DFT results

With r2SCAN+rVV10, we obtain for a single Zn adatom on Si(111), with one CH3 on each top Si atom a shortest distance to an H atom at the transition state of the lowest-barrier hop of 3.03 Å, a height above the topmost atom of the clean surface at the saddle point of the lowest-barrier hop of 2.88 Å, a Bader charge at the saddle point of the lowest-barrier hop of 0.02 e and an abs(μ_spin) on the adatom (Hirshfeld, easiest-hop saddle) of 0.00 Bohr magnetons.
Calculations on an adsorbed Mn monomer on Ru(0001) with a complete H adlayer occupying the threefold fcc sites with r2SCAN+rVV10 yield a shortest distance to an H atom at the transition state of the lowest-barrier hop of 1.86 Å, a height above the topmost atom of the clean surface at the saddle point of the lowest-barrier hop of 1.08 Å, a Bader charge at the saddle point of the lowest-barrier hop of 0.81 e and an abs(μ_spin) on the adatom (Hirshfeld, easiest-hop saddle) of 4.56 Bohr magnetons.